Simulation summary

Compound; Symmetry; Case; Theory; Remark; Result
amorphous oxide with a metal composition of In:Ga:Zn = 4:2:3; -; "In atom (bonded to 5 O; to 6 O without the defect; 2.45 Å from the defect) at an O vacancy (charge +2; the missing O was bonded to 4 In; nearest metals In at 2.3 Å, In at 2.5 Å, In at 2.6 Å, Zn at 3.2 Å and In at 3.4 Å)"; HSE06 on r2SCAN geometries; "such values missed their lab check, which had only other elements; a learned potential made the glass"; indium-115 quadrupolar coupling C_Q 242 MHz
alpha-quartz GeO2; #152; aluminum substitutional on germanium next to a fluorine substitutional on oxygen, lowest-energy structure taken separately for each charge; HSEsol; "its two charges lie on unlike sites or axes; not checked against measurements"; "donor level (+1/0) above Ev 0.53 eV; pressure coefficient of ε(+1/0) − EV 24 meV/GPa; pressure derivative of the (+1/0) level depth below the conduction-band minimum 21 meV/GPa"
zircon-type HfO4Si; -; aluminum substitutional on silicon next to a vacancy on the oxygen sublattice, charge 0, spin 1/2, about Cs symmetry, nucleus: Hf with 7 O at 2.06 to 2.21 Å, 3.05 Å from the atom with the most spin; r2SCAN on HSE06 geometries; the isotropic part lacks core polarization; "isotropic hyperfine coupling constant of ¹⁷⁷Hf 8.20 MHz; axial part (A∥ − A_iso)/2 of the ¹⁷⁷Hf hyperfine tensor 4.31 MHz"
zinc-blende InP; #216; vacancy on the indium sublattice next to interstitial hydrogen, charge -1, spin 1/2, about Cs symmetry, nucleus: P with 3 In at 2.56 Å, with the most spin; DD-PBE0 on HSE06 geometries; the isotropic part lacks core polarization; "A_iso(³¹P) 206 MHz; ³¹P dipolar HFC A_dip (A∥ = A_iso + 2A_dip) 218 MHz"
surface reaction CH3OH_ads → CH2OH_ads + H_ads on Ir(111) with 9.7 × 10¹⁴ cm⁻² of preadsorbed O; -; A = 1.03 nm²; rev-vdW-DF2; "the barrier may be too high, as the path starts above the reactants' lowest state; the layer rearranges into a higher form than its reference, and a lower one may exist; the search may have missed a lower arrangement of the layer"; "C-H bond length in the transition state (breaking bond) 1.75 Å; magnitude of the TS imaginary frequency with the slab atoms held fixed 648 1/cm; transition-state net Bader charge of the adsorbate 0.29 e; zero-point energy correction to the forward activation energy -0.16 eV"
a-Ga-Zn-O (cation ratio Ga:Zn = 5:1); -; "Zn atom (bonded to 4 O; to 5 O without the defect; 3.85 Å from the defect) at an O vacancy holding two H (charge +2; as one H on metal and a hydroxyl; the missing O was bonded to 3 Ga; nearest metals Ga at 1.6 Å, Ga at 2.6 Å, Ga at 3.0 Å, Ga at 3.3 Å and Ga at 3.3 Å)"; r²SCAN; "not checked against measurements; a learned potential made the glass; without the cell's charged background, about 0.2 eV higher per unit of positive charge; with the core hole its sign may differ"; "initial-state Zn 1s binding energy relative to the average for zinc in the defect-free film -0.16 eV; change in the atom's initial-state Zn 1s binding energy on introducing the defect 0.07 eV"
bare Cu(111); -; "C atom (in C8H13Pt; bonded to 3 H and C) of the adsorbed product of the step Pt(MeCp)Me3 → Pt(MeCp)Me2* + Me*, coverage 1.14 per nm²"; PBEsol ΔSCF on r2SCAN+rVV10 geometries; "its lab check passed, but had no case like this; the product may have lower forms; the hole is probably overscreened in this small cell; a charge-transfer final state, so the main line may lie higher"; C 1s core-level binding energy (CLBE, Fermi-level reference, aligned to one measured peak) 285.50 eV
amorphous oxide with a metal composition of In:Ga:Zn = 5:1:3; -; "In atom (bonded to 5 O; to 4 O without the defect; 3.59 Å from the defect) at an O vacancy with one H 3.0 Å away (charge -1; as H on metal; the missing O was bonded to 1 Ga and 2 Zn; the metals nearest to the vacant site are Ga at 1.6 Å, Zn at 1.7 Å, Zn at 2.0 Å, Zn at 3.0 Å and Zn at 3.2 Å)"; r²SCAN; "such values missed their lab check, which had only other elements; a learned potential made the glass; it may ionize in a larger cell; metals trap two of the electrons, and in HSE06 such forms are almost never as stable as charge +1; the sign means little, as η is near 1"; "indium-115 quadrupolar coupling C_Q 271 MHz; η (EFG) 0.92"
hydroxylated h-La2O3(0001) with 10.0 OH/nm²; -; reaction OH* + H2O2 → OOH* + H2O (surface group's replacement), surface supercell of 1.20 nm²; transition-state theory on rev-vdW-DF2//r2SCAN+rVV10; "not checked against measurements; a higher saddle may lie on the way; the barrier may be largely the molecule's release from another site; the product isn't quite the equation's; the products lie above the transition state"; "log10[k(100 °C)/s⁻¹], starting from the adsorbed state 7.9; log10[k(200 °C)/s⁻¹], starting from the adsorbed state 9.0; log10[k(300 °C)/s⁻¹], starting from the adsorbed state 9.7; log10[k(400 °C)/s⁻¹], starting from the adsorbed state 10.2"
Nb2O5 with an amorphous structure; -; reaction Nb-O + NH3 → Nb-NH2 + H-O of one molecule with one Nb-O bond, one representative bond, d(Nb–O) = 2.01 Å, forming ∠Nb–O–Nb = 105° and 124°, attacked Nb bound to 5 O, leaving O to 3 Nb; transition-state theory on r2SCAN+rVV10; "not checked against measurements; a learned potential made the glass; other bonds change too; may be several orders of magnitude too high; the search is unsure in glasses with a metal; rough, as the saddle's unstable mode wasn't resolved; no tunnelling or back reaction"; log10 of the rate in s⁻¹, normalized per bond, at the equilibrium gas loading for 1 bar and 25 °C -25.7
elementary step COOH* + * → CO* + OH* on Rh(100); -; -; rev-vdW-DF2; not checked against measurements; ΔE_rxn (species adsorbed separately) -0.60 eV
elementary step Hf(HCl)NCl* → HfNCl* + HCl* on HfN(100) with mixed Hf/N termination; -; -; harmonic transition-state theory on r2SCAN+rVV10//rev-vdW-DF2; "the same calculation in rev-vdW-DF2 missed its lab check on barriers; freeing the products takes more than this barrier; a reactant or product has no intact minimum"; "log10(kf/s⁻¹) at 200 °C 9.5; log10(kf/s⁻¹) at 300 °C 10.1; log10(kf/s⁻¹) at 400 °C 10.5"
gaseous IrHF; -; name: fluorohydridoiridium; binary-encounter-Bethe (BEB) theory on G0W0 levels//ωB97X-D3(BJ); "not checked against measurements; a ground state's spin is unsure"; "σ_ion (total, electron impact, 10 eV) 0.0842 Å²; σ_ion (total, electron impact, 12 eV) 0.685 Å²; σ_ion (total, electron impact, 15 eV) 1.74 Å²; σ_ion (total, electron impact, 20 eV) 3.68 Å²; σ_ion (total, electron impact, 30 eV) 6.12 Å²; σ_ion (total, electron impact, 50 eV) 8.05 Å²"
the reaction CCHCHCHCCC* → CCHCHCHC* + C2* on Al/Ru-terminated RuAl(110); -; -; optB88-vdW//rev-vdW-DF2; the same calculation in rev-vdW-DF2 missed its lab check; activation energy from the adsorbed reactant 0.71 eV
amorphous oxide with a metal composition of In:Ga:Zn = 3:2:1; -; O atom (bonded to 2 In and 1 Ga at 1.83 to 2.13 Å) (the lower in coupling of 2 such), melt-quench model no. 5, without defects; r2SCAN with semicore states; "such values missed their lab check; a learned potential made the glass"; ¹⁷O quadrupole coupling C_Q (eQV_zz/h) 4.52 MHz
P on Si's site with added H near the interface of nitrided SiO2 on the polar faces of 4H-SiC; -; d = 0.7 Å into 4H-SiC, interface 1, 4H-SiC (0001) (Si face)/nitrided SiO2; HISS; "one site in one model; shallow levels aren't counted"; "equilibrium charge state for EF = E_VBM of 4H-SiC 2 e; stable charge q for a Fermi energy at the 4H-SiC conduction-band edge 0.00 e"
4H-CSi; -; antisite silicon on the carbon sublattice next to a vanadium substitutional on silicon, lowest-energy structure taken separately for each charge; DD-r2SCAN; not checked against measurements; "relaxation volume for q = -1, EF at the VBM 18.6 Å^3; relaxation volume at charge -1, Fermi level at the bottom of the conduction band 18.1 Å^3; dE_f/dε_∥ ((001) biaxial strain, tension positive, charge state -1, EF = E_VBM) -572 meV/%; strain sensitivity of the charged-state formation energy at the VBM, q = -1, uniaxial tensile stress along [100], signed per unit tensile strain -228 meV/%"
amorphous oxide with a metal composition of In:Ga:Zn = 2:3:1; -; "Ga atom (bonded to 4 O; to 5 O without the defect; 2.36 Å from the defect) at an O vacancy (charge 0; the missing O was bonded to 2 In and 2 Ga; nearest metals In at 1.9 Å, Ga at 1.9 Å, Ga at 2.4 Å, In at 2.4 Å and In at 3.6 Å)"; r²SCAN; "not checked against measurements; a learned potential made the glass; with the core hole its sign may differ"; "initial-state Ga 1s binding energy relative to the average for gallium in the defect-free film 0.25 eV; change in the atom's initial-state Ga 1s binding energy on introducing the defect -0.15 eV"
H-terminated diamond(110); -; neutral Al atom on C's site, surface supercell of 1.07 nm²; rev-vdW-DF2//r2SCAN+rVV10; "r2SCAN+rVV10 missed its lab check; includes a rearrangement of the surface"; segregation energy from the fifth to the second atomic layer (negative if favorable) -1.43 eV
c-Si; -; substitutional gold atom next to a substitutional selenium atom, charge +2, spin 1/2, about Cs symmetry, nucleus: Si with 3 Si at 2.32 to 2.38 Å and 1 Au at 2.43 Å, 4.04 Å from the atom with the most spin, mean of 2 alike; r2SCAN on HSE06 geometries; -; integrated spin magnetization in the atom's Voronoi volume 0.075 electrons
glassy In2O3; -; In atom (bonded to 5 O at 2.02 to 2.38 Å), melt-quench model no. 7, without defects; LAK on r2SCAN geometries; "such values missed their lab check, which had only other elements; a learned potential made the glass"; indium-115 quadrupolar coupling C_Q 320 MHz
α-cristobalite SiO2(101) at a hydroxyl coverage of 4.9 nm⁻² (one OH per silanol Si); -; "reaction O-Zr(NEtMe)3* + H2 → O-ZrH(NEtMe)2* + HNEtMe (co-reactant's ligand exchange; following O-H* + Zr(NEtMe)4 → O-Zr(NEtMe)3* + HNEtMe; the grafted Zr is bonded to one O and one OH of the surface), simulation cell of area 1.63 nm²"; transition-state theory on HSE06-D3(BJ)//r2SCAN+rVV10; "r2SCAN+rVV10 missed its lab check on barriers; a barrierless path may exist; the products lie above the transition state"; "log10(r/s⁻¹) per free site from the gas at 1 Torr and 100 °C -9.2; log10(r/s⁻¹) per free site from the gas at 1 Torr and 200 °C -6.4; log10(r/s⁻¹) per free site from the gas at 1 Torr and 300 °C -4.6; log10(r/s⁻¹) per free site from the gas at 1 Torr and 400 °C -3.4"
fluorinated anatase TiO2(101), with 5.2 terminal F and 5.2 bridging F per nm²; -; "surface Ti atom (bonded to 2 F and 4 O, and to O of the adsorbate; 1.4 Å below the adsorbate-free surface's top heavy atom) beside intact adsorbed iPrOH, coverage 0.86 per nm²"; HSE06 ΔSCF on r2SCAN+rVV10 geometries; "its lab check passed, but had no case like this; less sure, as electrons probably drifted into a level that the hole pulls down; less sure for a transition metal in a compound"; Ti 2p3/2 relative binding energy (substrate line set to zero) 0.71 eV
a-In-Ga-O (cation ratio In:Ga = 2:1); -; "In atom (bonded to 6 O; 2.72 Å from the defect) at an O vacancy holding two H (charge +2; as one H on metal and a hydroxyl; the missing O was bonded to 2 In and 1 Ga; nearest metals Ga at 1.9 Å, In at 2.2 Å, In at 2.2 Å, In at 3.4 Å and In at 3.7 Å)"; r²SCAN; "such values missed their lab check, which had only other elements; a learned potential made the glass"; "indium-115 quadrupolar coupling C_Q 275 MHz; η (EFG) 0.52"